Simulation summary

[HSEsol] tetragonal tungsten(VI) sulfide (WS3) (#129): Γ-point frequency of the computational cell's topmost phonon branch = 563.0 cm⁻¹
[r2SCAN+D3(BJ)] monoclinic Mg4ZrSnO8 (#10): Γ-point frequency of the computational cell's topmost phonon branch = 727.7 cm⁻¹, mixing energy relative to Mg2ZrO4 and Mg2SnO4 in the Pbam structure = 0.630 meV per atom
[r2SCAN meta-GGA] Cs2SnGeF2Br4 (Pm) (remark: doubtful: two programs disagree under PBEsol): Γ-point frequency of the computational cell's topmost phonon branch = 519.4 cm⁻¹
[r2SCAN meta-GGA] cubic SrCaAlNbO6 (#216): Γ-point frequency of the computational cell's topmost phonon branch = 876.9 cm⁻¹
[r2SCAN meta-GGA] zinc-blende cadmium monoxide: Γ-point frequency of the computational cell's topmost phonon branch = 467.4 cm⁻¹
[MACE-MPA-0 (machine-learned potential)] orthorhombic zirconium monosulfide (ZrS) (#63): Γ-point frequency of the computational cell's topmost phonon branch = 332.3 cm⁻¹
[PET-OMat-S (machine-learned potential)] rhombohedral SrCaMg3Ga (#160): Γ-point frequency of the computational cell's topmost phonon branch = 298.3 cm⁻¹, mixing energy relative to Ca2Mg3Ga and Sr2Mg3Ga in the R-3m structure = 1.584 meV per atom
[r2SCAN meta-GGA] triclinic In5GaAl2O12 (#1): Γ-point frequency of the computational cell's topmost phonon branch = 714.3 cm⁻¹, mixing energy relative to In3AlO6 and Ga3AlO6 in the R-3 structure = 15.29 meV per atom
[PET-OMat-S (machine-learned potential)] zinc-blende manganous oxide: Γ-point frequency of the computational cell's topmost phonon branch = 456.9 cm⁻¹
[HSE06+D3(BJ)] monoclinic PoTeSe4 (#5): Γ-point frequency of the computational cell's topmost phonon branch = 217.8 cm⁻¹, mixing energy relative to TeSe2 and PoSe2 in the C2 structure = 5.756 meV per atom
[SOGGA11] orthorhombic PbSn3S4 (#65): Γ-point frequency of the computational cell's topmost phonon branch = 239.0 cm⁻¹
[PET-MAD-S 1.6+D3(BJ) (machine-learned potential)] orthorhombic Ra2SO (#44): Γ-point frequency of the computational cell's topmost phonon branch = 346.4 cm⁻¹, mixing energy relative to RaO and RaS in the P63/mmc structure = 94.67 meV per atom
[r2SCAN meta-GGA] tetragonal tantalum monophosphide (TaP) (#109): Γ-point frequency of the computational cell's topmost phonon branch = 412.8 cm⁻¹
[SevenNet-0 (machine-learned potential)] orthorhombic Zr2TiPd3Zn6 (#44): Γ-point frequency of the computational cell's topmost phonon branch = 212.7 cm⁻¹
[PET-MAD-S 1.6 (machine-learned potential)] tetragonal Ta3W2Rh (#123): Γ-point frequency of the computational cell's topmost phonon branch = 184.6 cm⁻¹
[DFT-LDA] orthorhombic CdZn3Te2Se2 (#25): Γ-point frequency of the computational cell's topmost phonon branch = 217.4 cm⁻¹, direction-averaged hole mass m_h (harmonic mean) = 0.173 m0, mixing energy relative to CdZn3Se4 and CdZn3Te4 in the Pmm2 structure = 18.85 meV per atom
[HSE06 hybrid DFT] CaZnW2O8 (I-4): Γ-point frequency of the computational cell's topmost phonon branch = 941.3 cm⁻¹
[PET-OMat-S (machine-learned potential)] triclinic LiFeCl6 (#2), lattice fixed to that of LiRuCl6: Γ-point frequency of the computational cell's topmost phonon branch = 316.9 cm⁻¹
[r2SCAN meta-GGA] triclinic BeAl2TeSe3 (#1): Γ-point frequency of the computational cell's topmost phonon branch = 479.4 cm⁻¹, mixing energy relative to BeAl2Te4 and BeAl2Se4 in the I-4 structure = 17.78 meV per atom
[DFT (PBEsol)] cubic Si3P4 (#227): Γ-point frequency of the computational cell's topmost phonon branch = 447.8 cm⁻¹
[DFT (PBEsol)] 2H-InCuO2: Γ-point frequency of the computational cell's topmost phonon branch = 710.3 cm⁻¹
[r2SCAN+D3(BJ)-ATM] rhombohedral Ba3Ta2O8 (#166): Γ-point frequency of the computational cell's topmost phonon branch = 882.9 cm⁻¹
[r2SCAN meta-GGA] tetragonal MnCd3Se4 (#111), lattice fixed to that of MnHg3Se4: Γ-point frequency of the computational cell's topmost phonon branch = 221.2 cm⁻¹, highest spin moment of any atom = 4.462 μ_B
[SevenNet-l3i5+D3(BJ) (machine-learned potential)] monoclinic YSbS4 (#10): Γ-point frequency of the computational cell's topmost phonon branch = 304.0 cm⁻¹
[DFT (PBEsol)] monoclinic ScSO (#8): Γ-point frequency of the computational cell's topmost phonon branch = 642.1 cm⁻¹
[r2SCAN meta-GGA] orthorhombic LaYW2N6 (#38): Γ-point frequency of the computational cell's topmost phonon branch = 972.3 cm⁻¹, mixing energy relative to YWN3 and LaWN3 in the Cmcm structure = 18.60 meV per atom
[r2SCAN+D3(BJ)] triclinic Cu2C4N2H4IBr (#1): Γ-point frequency of the computational cell's topmost phonon branch = 3184 cm⁻¹, mixing energy relative to CuC2NH2Br and CuC2NH2I in the P-1 structure = 3.087 meV per atom
[r2SCAN+D3(BJ)] triclinic Al4TeSe3At4 (#1): Γ-point frequency of the computational cell's topmost phonon branch = 407.3 cm⁻¹, mixing energy relative to AlSeAt and AlTeAt in the C2/m structure = 5.825 meV per atom
[B3LYP+SOC] tetragonal LuInV2O8 (#119): Γ-point frequency of the computational cell's topmost phonon branch = 934.7 cm⁻¹
[PET-OMat-S (machine-learned potential)] rhombohedral AuCrS2 (#166), -2% biaxial strain parallel to (10-10): Γ-point frequency of the computational cell's topmost phonon branch = 439.6 cm⁻¹, strain energy = 10.67 meV per atom, average in-plane stress (σ_xx + σ_yy)/2 (tensile > 0) = -4.457 GPa
[DFT (PBEsol)] Mg4TeSe3 (Pm-3m): Γ-point frequency of the computational cell's topmost phonon branch = 274.6 cm⁻¹, mixing energy relative to MgSe and MgTe in the Fm-3m structure = 42.73 meV per atom
[HSE06 hybrid DFT] Cd6Se3TeS2 (P31m): Γ-point frequency of the computational cell's topmost phonon branch = 270.5 cm⁻¹, mixing energy relative to Cd2SeTe and Cd2SeS in the P3m1 structure = -3.258 meV per atom